First-principles data

With vdW-DF2, we obtain for Zr2CrPt (space group Cmmm, #65) a net magnetization of 0.11 μB per atom.

With WC, we obtain for TiCrNiAl (space group F-43m, #216) (-1.2% uniaxial strain along [001]) a net magnetization of 0.35 μB per atom.

With r²SCANh, we obtain for NiC2N2Se2 (space group C2/m, #12) a net magnetization of 0.29 μB per atom.

Calculations on gadolinium oxyfluoride (GdOF) (space group P4/nmm, #129) with PBEsol+U yield a net magnetization of 2.33 μB per atom.

With DFT (r2SCAN), we obtain for ZrMnZn4 (space group F-43m, #216) a net magnetization of 0.21 μB per atom.

With DFT (r2SCAN), we obtain for FeRh2In (space group P4/mmm, #123) (at 3 GPa) a net magnetization of 1.17 μB per atom.

With LDA (VWN), we obtain for manganese disulfide (MnS2) (space group P-3m1, #164) a net magnetization of 0.94 μB per atom.

With hybrid DFT (HSE06), we obtain for Mn2CoZn (space group P4mm, #99) a net magnetization of 2.62 μB per atom.